Rh4Bi3PS4 [R3] | WC | conduction-band effective mass: 0.62 m_e
Hf6InN [R-3] | DFT-PBEsol | bulk elastic modulus: 131 GPa
Ni7Zn [Fm-3m], substitutional platinum on the nickel site (Pt_Ni) (next to 12 Ni), 1/28 substitution | DFT-r2SCAN | average DOS within approximately ±0.4 eV of the Fermi level: 0.971 states/eV per atom | spin polarisation near the Fermi level: -63.97 % | largest atomic spin magnetic moment: 0.758 μ_B
La2GeI2 [R-3m], two-dimensional (2D) nanosheet, number of layers: 1 | HLE17 | valence band maximum below the vacuum level: 6.15 eV
BaCaRh2Ge2 [P4mm], neutral missing rhodium atom (V_Rh), simulation box of 24 atoms | DFT-PBEsol | average DOS within approximately ±0.4 eV of the Fermi level: 0.602 states/eV per atom
Pt2SSe3, neutral missing platinum atom (V_Pt) (next to 2 S and 4 Se) in a sheet, simulation box of 24 atoms | MS2 | calculated widest band gap in the vicinity of the Fermi level: 0.554 eV | calculated energy gap between occupied and unoccupied states: 0.554 eV
Fe5PtPdNi3 (110) [P4mm], film 3.7 angstroms in thickness | DFT-PBEsol | surface energy σ: 2.45 J m-2
In2Ga5Sb7 [P1], substitutional silicon on the indium site (Si_In), 1/4 substitution | DFT-PBEsol | cell parameter a: 6.213 angstrom | length of lattice vector b: 7.634 angstrom | unit cell dimension c: 9.825 angstrom | average bond length at the dopant site (4 nearest neighbors): 2.634 angstrom | ΔV_atom/V_atom: -0.888 %